Simulation summary

Crystal & Space group & System & Method & Calculated band gap E$_g$ [eV] & lab value \\
\hline
cinnabar-type cadmium telluride & - & +2.4% (10-10) biaxial strain, out-of-plane dimension fixed & r2SCAN & 0.43 & unstrained CdTe (phase not stated): band gap 1.5 eV (unstressed) \\
LiCsTeCl$_6$ & P312 & - & GW (G₀W₀@HSE06) & 5.38 & - \\